DFT results

InGaZnO4 in the amorphous state, O atom (bonded to 1 In and 3 Zn; 3.38 Å from the defect) at an O vacancy (charge +2; the missing O was bonded to 2 Ga and 1 Zn; nearest metals Zn at 1.8 Å, Ga at 2.2 Å, Ga at 2.3 Å, Zn at 2.9 Å and Zn at 3.4 Å); r²SCAN (remark: not checked against measurements; a learned potential made the glass; without the cell's charged background, about 0.2 eV higher per unit of positive charge; with the core hole its sign may differ); O 1s binding energy shift in the initial-state approximation, relative to the O mean in the pristine film: -0.20 eV; ΔEB(O 1s, initial state) with respect to the same site in the defect-free cell: -0.52 eV